Simulation summary

1. amorphous HfO2 with 6.7 OH per nm², MoO2Cl2 adsorbed on a full inhibitor layer of (dimethylamino)trimethylsilane (bound by SiMe3(NMe2) + H* → SiC3H9* + C2H7N; 2.5 per nm²), 1.19 nm² cell: r2SCAN+rVV10 (remark: one patch of a glass that a learned potential made) shortest distance from the molecule's O to the surface's H 1.75 Å, shortest distance from the molecule's Mo to the surface's O 2.07 Å, height of the precursor's Mo above the undisturbed layer's top heavy atom -3.2 Å, net Bader charge of the adsorbed molecule -0.25 e
2. α-cristobalite SiO2(101) with 4.9 single silanols per nm², band of the rock of CH3 bonded to C (mixed with the C-C stretch of CH3 bonded to C; the 3rd highest in wavenumber of 4 such; 6 modes per cell) at the reacting site after the step O-H* + Mo(NtBu)2(NMe2)2 → O-Mo(NtBu)2(NMe2)* + HNMe2, 1.6 nm² cell: r2SCAN+rVV10 (remark: not checked against measurements; the product may have lower forms) infrared intensity (per cell, field normal to the surface) 1.1 km/mol
3. clean Mo(110), Ta atom (in Cl3Ta; bonded to 3 Cl, and to 4 Mo of the surface) of reacted TaCl5 (split into Cl3Ta (on Mo) and 2 × Cl (on Mo)), coverage = 0.89/nm2: PBEsol ΔSCF on r2SCAN+rVV10 geometries (remark: its lab check passed, but had no case like this; its calibration, in a metal, may not carry over; other products may be lower; less sure for a transition metal in a compound) core-level Ta 4f7/2 binding energy (from the Fermi level, calibrated to one measured line) 23.41 eV
4. gas-phase dissociative ionization e⁻ + SbHMe → SbH + CH3⁺ + 2 e⁻: ωB97M-V//ωB97X-D3(BJ) (remark: not checked against measurements) thermochemical threshold energy at 0 K 11.97 eV